DFT results

Formula  Space group  System  Method  Remark  Result
HfTa  #123  -  AM05  -  density of states within about 0.2 eV of the Fermi level 1.337 states/eV per atom
NbS$_{2}$  -  two-dimensional crystal, in-plane uniaxial ε = +1.5%, ⊥ shortest lattice translation  GGA-PBEsol  -  density of states within about 0.2 eV of the Fermi level 0.849 states/eV per atom; energy relative to the unstrained cell 2.014 meV/atom; uniaxial stress, positive in tension 1.390 N/m
RuAl2  P-3m1  -  LDA  -  density of states within about 0.2 eV of the Fermi level 0.588 states/eV per atom; mean Fermi velocity 5.210 10⁵ m/s
AgLiMn$_{2}$O$_{4}$  #25  -  GGA-PBEsol  -  density of states within about 0.2 eV of the Fermi level 0.376 states/eV per atom; spin polarisation near the Fermi level 53.46 %; largest spin moment on one atom 3.781 μB
CaHfNi$_{4}$Si$_{4}$  #12  uniaxial ε_[100] = +2%, ε$_{⊥}$ = 0  GGA-PBEsol  -  density of states within about 0.2 eV of the Fermi level 0.643 states/eV per atom; energy relative to the unstrained cell 4.239 meV/atom; uniaxial stress, positive in tension 4.901 GPa
body-centered cubic Nb  -  -  GGA-PBEsol  -  density of states within about 0.2 eV of the Fermi level 1.468 states/eV per atom; mean Fermi velocity 5.773 10⁵ m/s
B2 MgLi  #221  -  GGA-PBEsol  -  density of states within about 0.2 eV of the Fermi level 0.415 states/eV per atom; mean Fermi velocity 9.187 10⁵ m/s; shear modulus (Hill average) 17.23 GPa; Young's modulus (Hill average) 42.40 GPa; elastic constant C11 36.51 GPa; elastic constant C12 21.05 GPa
PdNiGe$_{2}$  #31  +2.25% equibiaxial strain in (001), other strain components zero  r²SCAN  -  density of states within about 0.2 eV of the Fermi level 0.312 states/eV per atom; energy relative to the unstrained cell 13.72 meV/atom; mean in-plane stress, positive in tension 6.411 GPa
CaHgZnO$_{3}$  #8  under 8 GPa pressure  GGA-PBEsol  doubtful  density of states within about 0.2 eV of the Fermi level 0.040 states/eV per atom
Fe5Co2MnPtNi  Pm  -  PW91  -  density of states within about 0.2 eV of the Fermi level 0.966 states/eV per atom; spin polarisation near the Fermi level -21.68 %; largest spin moment on one atom 2.745 μB
PdNi$_{3}$SiGe$_{3}$  #6  -  r²SCAN  -  density of states within about 0.2 eV of the Fermi level 0.289 states/eV per atom
Co$_{3}$Pd$_{5}$Ni$_{2}$  #156  under 7.5 GPa pressure  r²SCAN  -  density of states within about 0.2 eV of the Fermi level 1.090 states/eV per atom; spin polarisation near the Fermi level -69.01 %; largest spin moment on one atom 2.191 μB
CeMo$_{2}$CSi$_{2}$  #123  +1.5% equibiaxial strain in (110), other strain components zero  GGA-PBE  doubtful  density of states within about 0.2 eV of the Fermi level 0.873 states/eV per atom
MoCo$_{2}$B$_{4}$  #71  -  r²SCAN  -  density of states within about 0.2 eV of the Fermi level 0.249 states/eV per atom
WSiC2  R3m  -  LDA  -  density of states within about 0.2 eV of the Fermi level 0.393 states/eV per atom; mean Fermi velocity 3.469 10⁵ m/s; Drude plasma energy (mean over directions) 3.596 eV; Drude plasma energy (in the basal plane) 3.893 eV; Drude plasma energy (along c) 2.913 eV; resistivity times mean free path, ρλ (mean over directions) 15.65 10⁻¹⁶ Ω m²
HfTiBN  #160  (0001) in-plane biaxial strain of +1%  LAK  -  density of states within about 0.2 eV of the Fermi level 0.205 states/eV per atom; mean Fermi velocity 4.752 10⁵ m/s
Mg$_{5}$In  #189  uniaxial strain ∥ [0001]: +1.5%  LDA  -  density of states within about 0.2 eV of the Fermi level 0.434 states/eV per atom; energy relative to the unstrained cell 0.785 meV/atom; uniaxial stress, positive in tension 0.569 GPa
ZrTi2N3  P-3m1  -  rev-vdW-DF2  -  density of states within about 0.2 eV of the Fermi level 0.367 states/eV per atom
LaIr$_{3}$Si$_{2}$  #191  -  r²SCAN  -  density of states within about 0.2 eV of the Fermi level 0.235 states/eV per atom
ZnGeAs$_{2}$  #160  -  rSCAN  -  density of states within about 0.2 eV of the Fermi level 0.128 states/eV per atom
TiNiGeSi  #6  (001) in-plane biaxial strain of +0.8%  GGA-PBEsol  -  density of states within about 0.2 eV of the Fermi level 0.616 states/eV per atom; energy relative to the unstrained cell 1.075 meV/atom; mean in-plane stress, positive in tension 1.551 GPa
ordered ZrSi$_{0.5}$Ge$_{0.5}$  #31  (001) in-plane biaxial strain of -3%  GGA-PBEsol  -  density of states within about 0.2 eV of the Fermi level 0.271 states/eV per atom; energy relative to the unstrained cell 33.04 meV/atom; mean in-plane stress, positive in tension -10.44 GPa
LaBC  #107  -  optB88-vdW  -  density of states within about 0.2 eV of the Fermi level 0.466 states/eV per atom; mean Fermi velocity 2.479 10⁵ m/s
PtSTe  #187  keeping the WSTe lattice  r²SCAN  -  density of states within about 0.2 eV of the Fermi level 0.583 states/eV per atom
TaSi$_{2}$C$_{3}$  #156  (0001) in-plane biaxial strain of +0.5%  GGA-PBEsol  -  density of states within about 0.2 eV of the Fermi level 0.389 states/eV per atom; energy relative to the unstrained cell 0.816 meV/atom; mean in-plane stress, positive in tension 2.408 GPa
Nb$_{3}$CN$_{2}$  #164  (0001) in-plane biaxial strain of +1.2%  GGA-PBEsol  -  density of states within about 0.2 eV of the Fermi level 0.465 states/eV per atom; energy relative to the unstrained cell 4.150 meV/atom; mean in-plane stress, positive in tension 5.315 GPa
TiCrC  P3m1  on the lattice of TiWC  GGA-PBE  -  density of states within about 0.2 eV of the Fermi level 0.902 states/eV per atom; mean Fermi velocity 1.809 10⁵ m/s; spin polarisation near the Fermi level -43.20 %; largest spin moment on one atom 0.951 μB; Drude plasma energy (mean over directions) 3.029 eV; Drude plasma energy (in the basal plane) 3.205 eV
CsBa  C2/m  +0.5% uniaxial strain along [010]  GGA-PBEsol  -  density of states within about 0.2 eV of the Fermi level 1.445 states/eV per atom; energy relative to the unstrained cell 0.006 meV/atom; uniaxial stress, positive in tension 0.023 GPa
Hf$_{2}$ZrC$_{3}$  #139  -  r²SCAN  -  density of states within about 0.2 eV of the Fermi level 0.118 states/eV per atom
WPtSe$_{2}$Te$_{2}$  #10  -  LDA (VWN)  doubtful: the average over energy may be far from the value at the Fermi level itself, and can even change the other way  density of states within about 0.2 eV of the Fermi level 0.606 states/eV per atom
Zr2NbN3  P-3m1  -  GGA-PBEsol  -  density of states within about 0.2 eV of the Fermi level 0.359 states/eV per atom
AlAs  Fm-3m  on the lattice of AlP  revPBE+D3(BJ)  -  density of states within about 0.2 eV of the Fermi level 0.295 states/eV per atom; mean Fermi velocity 8.029 10⁵ m/s